Calculated properties

DFT (r2SCAN) gives PbHgTe₂ (lead mercury telluride) (space group P4/mmm) a lattice constant a of 4.283 angstrom, a c lattice constant of 13.73 angstrom, a crystallographic density Dx of 8.742 g cm⁻³ and a mean nearest-neighbour (NN) spacing of 3.152 angstrom.